a single Ru adatom on Cu(111) with Ta in a quarter of its top layer was studied in PBEsol (remark: the same calculation in r2SCAN+rVV10 missed its lab check on metal adatoms; the adatom is metastable, as it's lower once it enters or rearranges the surface; the added element's arrangement is assumed), where its adsorption energy from the free atom (negative if bound) equals -6.210 eV.
Within RPBE, a single molybdenum adatom on molybdenum (110) with gallium on a quarter of the top-layer lattice sites (remark: the same calculation in r2SCAN+rVV10 missed its lab check on metal adatoms; the added element's arrangement is assumed) is found to have an adsorption energy from the free atom (negative if bound) of -4.326 eV.
Within RPBE, a single Ru adatom on W(110) with Si in a quarter of its top layer (remark: the same calculation in r2SCAN+rVV10 missed its lab check on metal adatoms; the added element's arrangement is assumed) is found to have an adsorption energy from the free atom (negative if bound) of -5.891 eV.
Within RPBE, one Pt adatom on H-terminated Ru(0001) with H in every fcc hollow (remark: the same calculation in r2SCAN+rVV10 missed its lab check on metal adatoms; the adatom is metastable, as it's lower once it enters or rearranges the surface) is found to have an adsorption energy from the free atom (negative if bound) of -3.336 eV.
an isolated Pt adatom on clean β-Si3N4(0001) was studied in r2SCAN+rVV10 (remark: this method missed its lab check on metal adatoms; the surface is metastable, as it has a lower form), where its adsorption energy from the free atom (negative if bound) equals -5.592 eV.
Within rev-vdW-DF2, a single Si adatom on bare Si(100), with buckled dimers (p(2×2)) (remark: not checked against measurements) is found to have an adsorption energy from the free atom (negative if bound) of -3.991 eV.
isolated Ru_ad on Ti(0001) (biaxial tension, ε = 1.5%) was studied in RPBE (remark: the same calculation in r2SCAN+rVV10 missed its lab check on metal adatoms), where its adsorption energy from the free atom (negative if bound) equals -6.349 eV.
a single Cu adatom on one layer of pseudomorphic Pt on Ir(111) was studied in r2SCAN+rVV10 (remark: this method missed its lab check on metal adatoms; the added element's arrangement is assumed), where its adsorption energy from the free atom (negative if bound) equals -3.448 eV.
an isolated Co adatom on Ta(110) was studied in r2SCAN+rVV10 (remark: this method missed its lab check on metal adatoms; functionals disagree on its spin), where its adsorption energy from the free atom (negative if bound) equals -4.680 eV.
an isolated W adatom on Rh(100) was studied in RPBE (remark: the same calculation in r2SCAN+rVV10 missed its lab check on metal adatoms; the adatom is metastable, as it's lower once it enters or rearranges the surface), where its adsorption energy from the free atom (negative if bound) equals -6.733 eV.
isolated Mo_ad on Co(0001) (biaxial tension, ε = 1.5%) was studied in RPBE (remark: the same calculation in r2SCAN+rVV10 missed its lab check on metal adatoms; functionals disagree on its spin), where its adsorption energy from the free atom (negative if bound) equals -3.447 eV.
a single H adatom on 1L-MoS2 was studied in r2SCAN+rVV10 (remark: not checked against measurements), where its adsorption energy from the free atom (negative if bound) equals -0.756 eV.
a single In adatom on bare InP(110) was studied in r2SCAN+rVV10 (remark: this method missed its lab check on metal adatoms), where its adsorption energy from the free atom (negative if bound) equals -2.117 eV.